First-principles data

Q: What does optB88-vdW give for ordered In₀.₅Ga₀.₅LuO₃ [C2/m] (remark: doubtful: it includes the strain energy of another functional's geometry)?
A: The alloy formation enthalpy from the Cmcm parent compounds GaLuO₃ and InLuO₃ is 10.87 meV per atom.